DFT results

According to r2SCAN+rVV10, a surface Ru atom (bonded to 2 H and 9 Ru; level with the adsorbate-free surface's top heavy atom; one of 3 alike) beside reacted Ta(NtBu)(NEt2)3 (turned into C16H40N4Ta (with H from the slab, with no bond to the surface)) on Ru(0001) with 1 ML of H in fcc sites (coverage = 0.63/nm2) (remark: other products may be lower) has a smallest bonded Ru–H distance of 1.88 Å, a maximum Ru–H bond length of 1.90 Å, a Ru-Ru bond length (min) of 2.59 Å and a largest bonded Ru–Ru distance of 2.72 Å.